{"compound": "LiC2O2", "space_group": "C2/m", "system": "Si substituting for C (site 2 of 2), 1 in 20", "method": "DFT-PBEsol", "substitution energy E_sub [eV]": -0.15}
{"compound": "NiAs-type aluminum arsenide", "system": "copper dopant on an aluminum site (Cu_Al), 5.56% Cu doping", "method": "MN12-SX", "DOS within ~0.4 eV of E_F [states/eV per atom]": 0.198}
{"compound": "monoclinic ZrSn₃Se₈", "space_group": "P2/m, #10", "system": "nanosheet, layer count 1", "method": "r2SCAN+D3(BJ)", "CBM depth below vacuum [eV]": 5.80}
{"compound": "tetragonal LaW₂Si₂C", "space_group": "P4/mmm, #123", "method": "DFT-HSE06", "DOS within ~0.4 eV of E_F [states/eV per atom]": 0.308}
{"compound": "Mg2CuNiGe2", "system": "(010) film, about 12 Å thick ({001} on the underlying tetragonal axes), with Zn for the outermost Mg", "method": "DFT-PBEsol", "work function φ [eV]": 4.42}
{"compound": "Ga₆Te₅Se", "system": "mercury dopant on a gallium site (Hg_Ga) (site 2 of 6) in a sheet, 1/18 substitution", "method": "MACE-MPA-0 (machine-learned potential)", "substitution energy E_sub [eV]": 0.69}
{"compound": "VWPd4", "space_group": "P4/mmm", "system": "(101) surface, 10.6 Å film", "method": "DFT-HSE06", "remark": "doubtful: it includes the strain energy of another functional's geometry", "surface energy σ [J m⁻²]": 1.57}
{"compound": "monoclinic Ti₄Ir₄Si₃Ge", "space_group": "Pm, #6", "method": "r2SCAN+D3(BJ)", "remark": "doubtful: it includes the strain energy of another functional's geometry", "TiIrSi–TiIrGe mixing energy (Pnma endmembers as reference) [meV atom⁻¹]": -1.322}
{"compound": "trigonal In₂Au₂Sn", "space_group": "P3̄m1, #164", "method": "vdW-DF3-opt2", "calculated electronic band gap [eV]": 0.00}
{"compound": "ZrTeHI", "space_group": "R3m", "system": "sheet, 1 layer", "method": "rVV10", "ΔE_f [eV per atom]": -0.85}
{"compound": "tetragonal MnGa₅", "space_group": "I4/mcm, #140", "system": "zinc dopant on a gallium site (Zn_Ga) (9-fold site), 1/20 substitution", "method": "DFT-r2SCAN", "DOS within ~0.4 eV of E_F [states/eV per atom]": 0.446, "spin polarisation of the electronic states near the Fermi level [%]": -42.91, "total spin magnetic moment of the cell [μ_B]": 11.41, "largest local spin magnetic moment μ_spin [μ_B]": 2.969}
{"compound": "hexagonal SnGe(101̄0)", "space_group": "P6₃mc, #186", "system": "H-terminated 11.2 Å slab", "method": "DFT-PBEsol", "CBM depth below vacuum [eV]": 4.09}
{"compound": "SrNiO3", "space_group": "Pnma", "system": "(001) surface, 5.3 Å film", "method": "DFT-r2SCAN", "IP [eV]": 5.53}
{"compound": "tetragonal ScZr₄Cu(110)", "space_group": "P4/mmm, #123", "system": "film thickness 4.5 Å", "method": "DFT-HSE06", "remark": "doubtful: it includes the strain energy of another functional's geometry", "surface energy σ [J m⁻²]": 1.43}
{"compound": "monoclinic SnGe₃Si", "space_group": "Cm, #8", "system": "aluminum dopant on a germanium site (Al_Ge) (site 4 of 6), 1/18 substitution", "method": "PET-MAD-S 1.6 (machine-learned potential)", "substitution energy E_sub [eV]": -0.17}
{"compound": "BeCu2Br4", "space_group": "I-42m", "system": "Te substituting for Br, 1 in 20", "method": "DFT-r2SCAN", "unit-cell edge length a [Å]": 5.704, "c-axis length [Å]": 10.41, "avg. dopant–NN distance (3 neighbors) [Å]": 2.423, "change in cell volume per atom [%]": 1.605}
{"compound": "tetragonal YZrN₂", "space_group": "P4/mmm, #123", "system": "neutral yttrium monovacancy (V_Y), supercell of 32 atoms", "method": "mBEEF", "DOS within ~0.4 eV of E_F [states/eV per atom]": 0.173}
{"compound": "Ir2AuZn3", "space_group": "P4/mmm", "method": "optB88-vdW", "DOS within ~0.4 eV of E_F [states/eV per atom]": 0.343}
{"compound": "monoclinic Ti₂TaNbO₈", "space_group": "Cm, #8", "system": "nitrogen dopant on an oxygen site (N_O) (site 1 of 8), 1/32 substitution", "method": "DFT-r2SCAN", "unit-cell edge length a [Å]": 12.24, "unit-cell parameter b [Å]": 3.932, "c-axis length [Å]": 6.630, "avg. dopant–NN distance (3 neighbors) [Å]": 1.960, "change in cell volume per atom [%]": -0.200}
{"compound": "Ti3Co2Al3", "space_group": "P-62m", "system": "(10-10) surface, 11.6 Å film", "method": "DFT-r2SCAN", "mean nearest-neighbour (NN) spacing [Å]": 2.479, "z_max − z_min of the slab's atomic positions [Å]": 10.38, "smallest interatomic separation [Å]": 2.316}
{"compound": "Ta₄VMo", "system": "slab model of the (110) surface, thickness of about 9 Å, with substitution of the outermost V by Ti", "method": "TM", "DOS within ~0.2 eV of E_F [states/eV per atom]": 1.162}
{"compound": "tetragonal MgHf₄Zn", "space_group": "P4/mmm, #123", "method": "DFT-HSE06", "DOS within ~0.2 eV of E_F [states/eV per atom]": 0.575}
{"compound": "SrYCuSe3", "space_group": "Cmcm", "method": "DFT-HSE06", "ΔE_f [eV per atom]": -1.79}
{"compound": "ScAgSnS4", "space_group": "Imma", "system": "Se substituting for S (next to 1 Ag, 1 Sc and 2 Sn), 1 in 16", "method": "DFT-PBEsol", "substitution energy E_sub [eV]": 0.25}